Q: What does r2SCAN+D3(BJ) give for Hf$_3$SSe$_4$Te (P3m1, No. 156) (-1% [11-20] uniaxial strain)?
A: The lowest optical phonon at the zone centre (negative if imaginary) is 17.31 cm⁻¹.